Computed values

Task: estimate the r²SCAN+rVV10 result for Cmcm Nb2B3(010) on Pbcn W2C(010).
Answer: work of separation 4.82 J/m2, shortest nearest-neighbour distance across the interface 2.19 Å and work function difference (film minus the substrate) -0.59 eV

Q: What does r²SCAN+rVV10 give for the hexagonal La<sub>10</sub>Si<sub>8</sub>O<sub>3</sub>(10-10)/SiO<sub>2</sub>(100) [I-42d] interface?
A: The shortest nearest-neighbour distance across the interface is 1.77 Å.

Q: What does r²SCAN+rVV10 with HSE06 band edges give for a bilayer with WSeS on top of PtSTe (remark: this method failed a lab check: barrier for holes)?
A: The valence band discontinuity ΔE<sub>v</sub> (positive if higher in the bottom layer) is 0.847 eV.

In the lab, Ti3SiC2 on GaN shows a Schottky barrier for holes of 0.7 eV (p-type; sputtered Ti-Si-C film annealed at 1073 K to form Ti3SiC2, current-voltage).
Task: estimate the r²SCAN with HSE06 band edges result for a Ti<sub>3</sub>SiC<sub>2</sub> contact to GaN(000-1) (remark: this method failed its lab check).
Answer: Schottky barrier to the conduction band 0.28 eV and Schottky barrier to the valence band 2.87 eV

Task: estimate the r²SCAN+rVV10 result for the pyrite-type RuTe<sub>2</sub>(110)/cubic antiperovskite Ca<sub>3</sub>PN(110) interface.
Answer: work of separation 1.19 J/m2, shortest nearest-neighbour distance across the interface 2.12 Å and interface dipole potential 2.58 eV

Task: estimate the r²SCAN+rVV10 with HSE06 band edges result for I4/mmm HfH2(101) on F-43m InAs(110) (remark: this method failed a lab check: a barrier's change between two metals on one substrate).
Answer: Schottky barrier to the conduction band -0.39 eV and Schottky barrier to the valence band 0.68 eV

Task: estimate the DFT-r2SCAN result for (100)-oriented PtGe<sub>2</sub> contact on (001)-oriented germanium, with phosphorus substituted for germanium at the interface (1.55×10¹⁴ cm⁻²) (remark: the contact is strongly strained; a lone dopant may differ; an idealized interface; this method failed its lab check).
Answer: energy on the Ge site in the third PtGe<sub>2</sub> atomic layer relative to the main interface site 0.12 eV and energy change on moving the impurity from the main interface site to the Ge site in the bulk of PtGe<sub>2</sub> 0.22 eV

Task: estimate the r²SCAN+rVV10 with HSE06 band edges result for the orthorhombic Pd<sub>7</sub>Se<sub>4</sub>(010)/C-type Lu<sub>2</sub>O<sub>3</sub>(110) contact (remark: this method failed a lab check: a barrier's change between two metals on one substrate).
Answer: Schottky barrier to the conduction band 2.95 eV and Schottky barrier to the valence band 2.77 eV

Q: What does r²SCAN+rVV10 give for the zircon-type HfSiO<sub>4</sub>(101)/hexagonal Co(0001) interface (remark: an idealized interface; this method failed its lab check)?
A: The frozen-ion inverse interfacial capacitance is 0.4 m²/F and the interface contribution to EOT (frozen ions) is 0.1 Å.

Task: estimate the r²SCAN+rVV10 result for the tetragonal AgInS<sub>2</sub>(101)/chalcopyrite MgGeP<sub>2</sub>(101) interface.
Answer: smallest atom-to-atom distance between the two slabs 2.38 Å

Q: What does r²SCAN+rVV10 with HSE06 band edges give for the tetragonal Mo<sub>5</sub>Si<sub>3</sub>(110)/orthorhombic CrSBr(001) contact (remark: this method failed a lab check: a barrier's change between two metals on one substrate)?
A: The Schottky barrier to the conduction band is 0.35 eV and the Schottky barrier to the valence band is 1.38 eV.

Q: What does r²SCAN+rVV10 give for the MoB(112)/Na(110) interface?
A: The work of separation is 1.39 J/m2, the min(W<sub>sep</sub>, 2γ_metal) is 0.53 J/m2, the wetting angle θ is 0 degrees and the interfacial distance is 2.27 Å.

Task: estimate the r²SCAN with HSE06 band edges result for an YC<sub>2</sub> contact to β-Ga<sub>2</sub>O<sub>3</sub>(001) (remark: this method failed its lab check).
Answer: Schottky barrier to the conduction band 0.04 eV and Schottky barrier to the valence band 4.14 eV

Task: estimate the r²SCAN+rVV10 result for the cubic HfRu(100)/monoclinic Al<sub>2</sub>O<sub>3</sub>(100) interface (remark: this method failed a lab check: work of separation).
Answer: work of separation 1.25 J/m2

Task: estimate the r²SCAN+rVV10 result for the cubic MgAl<sub>2</sub>O<sub>4</sub>(100)/cubic TiN(100) interface (remark: this method missed its lab check).
Answer: bulk static dielectric constant of the film material along the film normal 7.88 and ion-clamped dielectric constant of the film's bulk crystal perpendicular to the film plane 2.94

Q: What does r²SCAN with HSE06 band edges give for a ScB<sub>12</sub> contact to c-BN(110) (remark: this method failed its lab check)?
A: The Schottky barrier to the conduction band is 2.52 eV and the Schottky barrier to the valence band is 3.26 eV.

Q: What does HSE06 + SOC give for the junction between GaAs<sub>0.5625</sub>P<sub>0.4375</sub> and GaAs<sub>0.9375</sub>P<sub>0.0625</sub> (substrate: GaAs<sub>0.5625</sub>P<sub>0.4375</sub>(001))?
A: The conduction band discontinuity ΔE<sub>c</sub> (positive if higher in the second layer) is -0.220 eV, the valence band discontinuity ΔE<sub>v</sub> (positive if higher in the first layer) is -0.242 eV, the theoretical band gap E<sub>g</sub> of the first layer is 1.924 eV and the theoretical band gap E<sub>g</sub> of the second layer is 1.461 eV.

Q: What does r²SCAN+rVV10 with HSE06 band edges give for the orthorhombic Zr<sub>3</sub>AlN(021)/orthorhombic Zr<sub>3</sub>N<sub>4</sub>(100) contact (remark: this method failed a lab check: a barrier's change between two metals on one substrate)?
A: The Schottky barrier to the conduction band is 0.09 eV and the Schottky barrier to the valence band is 1.86 eV.

Task: estimate the r²SCAN+rVV10 with HSE06 band edges result for a tetragonal AgAlSe<sub>2</sub>(101)/chalcopyrite MgGeAs<sub>2</sub>(101) heterostructure, lattice match 2 (remark: this method missed its lab check).
Answer: valence band discontinuity ΔE<sub>v</sub> (positive if higher in the film) -0.87 eV and conduction band discontinuity ΔE<sub>c</sub> (positive if higher in the film) -0.08 eV

Q: What does r²SCAN with HSE06 band edges give for a VP<sub>4</sub> contact to 3C-SiC(001) (remark: this method failed its lab check)?
A: The Schottky barrier to the conduction band is 0.07 eV and the Schottky barrier to the valence band is 2.16 eV.

Task: estimate the DFT-r2SCAN result for a Pt contact to Ga<sub>2</sub>AsP(001).
Answer: energy per unit interface area -1.53 J/m2

Task: estimate the r²SCAN+rVV10 result for I4mm BaSrTi2O6(110) [perovskite (100)] on Cmc21 Rb2Se3(010).
Answer: work of separation 0.79 J/m2 and shortest nearest-neighbour distance across the interface 2.72 Å

Task: estimate the r²SCAN+rVV10 result for the ZnF<sub>2</sub>(100)/Ni(111) interface.
Answer: interfacial distance 1.98 Å

Q: What does r²SCAN+rVV10 with HSE06 band edges give for the cubic TiW(100) [bcc (100)]/cubic Ge(100) contact (remark: this method failed a lab check: a barrier's change between two metals on one substrate)?
A: The Schottky barrier to the conduction band is 0.72 eV and the Schottky barrier to the valence band is -0.05 eV.